Calculated properties

Compound; Space group; Theory; Result
monoclinic Au₂Er₇Te₂; C2/m, monoclinic; DFT (r2SCAN); "⟨V_Bader⟩(Er) 20.6 Å³; ⟨V_Bader⟩(Au) 37.1 Å³; ⟨V_Bader⟩(Te) 38.3 Å³"
trigonal NpKGeBr₆; P3̄1c, trigonal; r2SCAN+U; "⟨V_Bader⟩(K) 23.4 Å³; ⟨V_Bader⟩(Np) 22.4 Å³; ⟨V_Bader⟩(Ge) 17.9 Å³; ⟨V_Bader⟩(Br) 43.1 Å³"
monoclinic Na₃CuCO₇P; P2₁/m, monoclinic; r2SCAN+U; "⟨V_Bader⟩(Na) 8.3 Å³; ⟨V_Bader⟩(Cu) 9.7 Å³; ⟨V_Bader⟩(C) 3.4 Å³; ⟨V_Bader⟩(P) 2.8 Å³; ⟨V_Bader⟩(O) 15.4 Å³"
trigonal ZnIr₃Sc₂; P3̄m1, trigonal; DFT (r2SCAN); "⟨V_Bader⟩(Sc) 9.0 Å³; ⟨V_Bader⟩(Ir) 21.2 Å³; ⟨V_Bader⟩(Zn) 11.1 Å³"
Dy2CoGa8; P4/mmm; DFT (r2SCAN); "⟨V_Bader⟩(Dy) 16.0 Å³; ⟨V_Bader⟩(Co) 14.0 Å³; ⟨V_Bader⟩(Ga) 18.4 Å³"
orthorhombic ScCaGe₂; Amm2, orthorhombic; DFT (r2SCAN); "⟨V_Bader⟩(Ca) 13.7 Å³; ⟨V_Bader⟩(Sc) 13.7 Å³; ⟨V_Bader⟩(Ge) 29.5 Å³"
orthorhombic Zn₃AuHf; Pnma, orthorhombic; DFT (r2SCAN); "⟨V_Bader⟩(Hf) 16.7 Å³; ⟨V_Bader⟩(Au) 21.7 Å³; ⟨V_Bader⟩(Zn) 15.0 Å³"
triclinic C₁₁H₁₂N₂O₄S; P1̄, triclinic; r2SCAN+rVV10; "⟨V_Bader⟩(C) 8.8 Å³; ⟨V_Bader⟩(H) 6.2 Å³; ⟨V_Bader⟩(O) 16.2 Å³; ⟨V_Bader⟩(N) 13.3 Å³; ⟨V_Bader⟩(S) 4.1 Å³"
YMgAu; P-62m; DFT (r2SCAN); "⟨V_Bader⟩(Y) 17.2 Å³; ⟨V_Bader⟩(Mg) 7.9 Å³; ⟨V_Bader⟩(Au) 42.8 Å³"
rhombohedral K₃B₆O₁₀Br; R3m, rhombohedral; DFT (r2SCAN); "⟨V_Bader⟩(K) 19.6 Å³; ⟨V_Bader⟩(B) 1.4 Å³; ⟨V_Bader⟩(O) 15.0 Å³; ⟨V_Bader⟩(Br) 43.9 Å³"
orthorhombic Al₂La₅Te₂; Cmce, orthorhombic; r2SCAN+rVV10; "⟨V_Bader⟩(La) 27.1 Å³; ⟨V_Bader⟩(Al) 33.7 Å³; ⟨V_Bader⟩(Te) 42.4 Å³"
monoclinic RuY₄Sb; C2/c, monoclinic; DFT (r2SCAN); "⟨V_Bader⟩(Y) 22.1 Å³; ⟨V_Bader⟩(Ru) 33.9 Å³; ⟨V_Bader⟩(Sb) 45.4 Å³"